Calculated properties

transition-state theory on r²SCAN+rVV10 run on a-HfO₂ (6.7 OH/nm²), SiH3Cl adsorbed, supercell area of 1.19 nm² (remark: not checked against measurements; one patch of a glass that a learned potential made) finished: Arrhenius activation energy of molecular desorption (250 °C) = 0.58 eV, log10 of the prefactor of molecular desorption in s⁻¹ (250 °C) = 17.1, log10 of the rate constant of molecular desorption in s⁻¹ (150 °C) = 10.2, log10 of the rate constant of molecular desorption in s⁻¹ (250 °C) = 11.5, log10 of the rate constant of molecular desorption in s⁻¹ (350 °C) = 12.4, log10 of the rate constant of molecular desorption in s⁻¹ (450 °C) = 13.0
transition-state theory on rev-vdW-DF2//r²SCAN+rVV10 run on Mo (110), bare, MoCl5 adsorbed on a full inhibitor layer of (dimethylamino)dimethyl(3,3,3-trifluoropropyl)silane (bound by SiMe2(C2H4CF3)(NMe2) → SiC7H15NF3* + ½ H2; 2.0 per nm²), supercell area of 1.54 nm² (remark: not checked against measurements; the adsorbed precursor is ionized, so this holds only at about one per cell; with estimated vibrations) finished: Arrhenius activation energy of molecular desorption (400 °C) = 1.53 eV, log10 of the rate constant of molecular desorption in s⁻¹ (250 °C) = 2.1, log10 of the rate constant of molecular desorption in s⁻¹ (400 °C) = 5.4, log10 of the rate constant of molecular desorption in s⁻¹ (550 °C) = 7.5
transition-state theory on r²SCAN+rVV10 run on a-SiO₂ (4.1 OH/nm²), dicarbonyl(cyclopentadienyl)cobalt adsorbed on a full inhibitor layer of acetic acid (bound by AcOH + OH* → C2H3O2* + H2O; 3.4 per nm²), supercell area of 1.45 nm² (remark: not checked against measurements; one patch of a glass that a learned potential made; the slab has a lower form; with estimated vibrations) finished: Arrhenius activation energy of molecular desorption (250 °C) = 0.58 eV, log10 of the prefactor of molecular desorption in s⁻¹ (250 °C) = 17.2, log10 of the rate constant of molecular desorption in s⁻¹ (150 °C) = 10.3, log10 of the rate constant of molecular desorption in s⁻¹ (250 °C) = 11.6, log10 of the rate constant of molecular desorption in s⁻¹ (350 °C) = 12.5
transition-state theory on rev-vdW-DF2//r²SCAN+rVV10 run on Ru(0001), with a quarter layer of O in hcp hollows (2×2), tricarbonyl(trimethylenemethane)ruthenium adsorbed on a full inhibitor layer of aniline (bound by aniline → C6H6N* + ½ H2; 4.0 per nm²), less one molecule per cell,, 1.76 nm² cell (remark: not checked against measurements; with estimated vibrations) finished: Arrhenius activation energy of molecular desorption (250 °C) = 0.71 eV, log10 of the rate constant of molecular desorption in s⁻¹ (150 °C) = 9.1, log10 of the rate constant of molecular desorption in s⁻¹ (250 °C) = 10.7, log10 of the rate constant of molecular desorption in s⁻¹ (350 °C) = 11.8
transition-state theory on optB88-vdW//r²SCAN+rVV10 run on Cu (110), bare, HfCl4 adsorbed on a full inhibitor layer of (dimethylamino)trimethylsilane (bound by SiMe3(NMe2) → SiC5H14N* + ½ H2; 1.9 per nm²), less one molecule per cell,, supercell area of 1.08 nm² (remark: not checked against measurements; the inhibitors move aside, over an unknown barrier; with estimated vibrations) finished: Arrhenius activation energy of molecular desorption (250 °C) = 1.79 eV, log10 of the rate constant of molecular desorption in s⁻¹ (150 °C) = -4.0, log10 of the rate constant of molecular desorption in s⁻¹ (250 °C) = 0.1, log10 of the rate constant of molecular desorption in s⁻¹ (350 °C) = 2.9
transition-state theory on optB88-vdW//r²SCAN+rVV10 run on W (110), bare, HfCl4 adsorbed on a full inhibitor layer of benzoic acid (bound by PhCOOH → C7H5O2* + ½ H2; 2.0 per nm²), supercell area of 1.48 nm² (remark: not checked against measurements; the inhibitors move aside, over an unknown barrier; with estimated vibrations) finished: Arrhenius activation energy of molecular desorption (250 °C) = 0.86 eV, log10 of the rate constant of molecular desorption in s⁻¹ (150 °C) = 8.1, log10 of the rate constant of molecular desorption in s⁻¹ (250 °C) = 10.1, log10 of the rate constant of molecular desorption in s⁻¹ (350 °C) = 11.4
transition-state theory on r²SCAN+rVV10 run on TiN(100) (clean surface), tricarbonyl(trimethylenemethane)ruthenium adsorbed on a full inhibitor layer of benzaldehyde (bound by benzaldehyde → benzaldehyde*; 2.2 per nm²), less one molecule per cell,, supercell area of 1.78 nm² (remark: not checked against measurements; with estimated vibrations) finished: Arrhenius activation energy of molecular desorption (250 °C) = 1.05 eV, log10 of the prefactor of molecular desorption in s⁻¹ (250 °C) = 19.3, log10 of the rate constant of molecular desorption in s⁻¹ (150 °C) = 6.8, log10 of the rate constant of molecular desorption in s⁻¹ (250 °C) = 9.2, log10 of the rate constant of molecular desorption in s⁻¹ (350 °C) = 10.9